First-principles data

[DFT-r2SCAN] Ba₂Pt₃RhO₁₂ (space group R3̄m): magnon stiffness = 186 meV Å², micromagnetic exchange constant = 1.5 pJ/m
[DFT-r2SCAN] CrFeIr (space group P6̄m2), Mössbauer hyperfine parameters of 193Ir: iridium quadrupole splitting Δ = -2.94 mm/s, electric field gradient V_zz at Ir = -19.1 ×10²¹ V/m², η_Q(Ir) = 0.00
[r²SCAN+SOC] Pd₁₂PtAu₃ (space group P4/mmm): orbital moment μ_L of Pt for spins parallel to the c axis = 0.208 μ_B, orbital moment per Pt atom (M ∥ a) = 0.248 μ_B
[r²SCAN+SOC] CsDyS₂ (space group P6₃/mmc), CB electrons: Seebeck coefficient at 300 K and a carrier concentration of 1e+21 cm⁻³ = -37 uV/K
[r²SCAN shifted to the HSE06 gap] SrRhAtO₆ (space group P312): direct absorption coefficient at 589 nm = 58 per μm
[r²SCAN+SOC] Ni2Pd3Cu (space group P4/mmm): magnetocrystalline anisotropy K = 0.37 MJ/m³, E_MCA = 0.091 meV per magnetic atom, anisotropy field = 2.4 T, κ (magnetic hardness) = 1.76, theoretical limit of the magnetic energy product (BH)_max = 30 kJ/m³
[DFT-r2SCAN] SrIrZn2 (space group R3m), 193Ir Mössbauer spectrum: iridium quadrupole splitting Δ = 2.85 mm/s, electric field gradient V_zz at Ir = 18.5 ×10²¹ V/m², η_Q(Ir) = 0.00
[DFT-r2SCAN] NiCu₂Au₄ (space group I4/mmm), Mössbauer hyperfine parameters of 197Au: gold quadrupole splitting Δ = 1.74 mm/s, electric field gradient V_zz at Au = 16.3 ×10²¹ V/m², η_Q(Au) = 0.14
[DFT-r2SCAN] Mn₂ZnC (space group R3̄m): elastic modulus = 199 GPa, bulk modulus B = 119 GPa
[DFT-r2SCAN] PdAuF₅ (space group C2/c): electric field gradient V_zz at Au = -10.8 ×10²¹ V/m², η_Q(Au) = 0.83, magnitude of C_Q(Au) = 143 MHz, highest Au NQR frequency = 79.3 MHz
[DFT-r2SCAN] a-MoAuSi (atomic ratio Mo:Au:Si = 64:16:20) (remark: a learned potential made the glass): Young's modulus E = 132.166 GPa
[DFT-HSE06] Ga₂TeSeS (space group Cc): theoretical electronic band gap E_g with SOC included = 2.20 eV, theoretical direct band gap with SOC = 2.22 eV
[r²SCAN+rVV10] cubic C (100)/hexagonal Sc₂O₂S (0001) interface: interface dipole = 2.30 eV
[HSE06+SOC] TiRuIrIn (space group F-43m): thermoelectric power of the undoped crystal at 300 K with density-of-states scattering = 458 uV/K, thermoelectric power of the undoped crystal at 600 K with density-of-states scattering = 247 uV/K, thermoelectric power of the undoped crystal at 900 K with density-of-states scattering = 179 uV/K
[DFT-r2SCAN] CuAuSe₃S (space group P2₁/m), Mössbauer hyperfine parameters of 197Au: gold quadrupole splitting Δ = 2.74 mm/s, electric field gradient V_zz at Au = 25.7 ×10²¹ V/m², η_Q(Au) = 0.21
[r²SCAN with HSE06 band edges] Mg₃Al₂Si₃O₁₂ (space group Ia3̄d), Ti_Al, in the growth that favours it most: formation energy with the Fermi level at midgap = 0.02 eV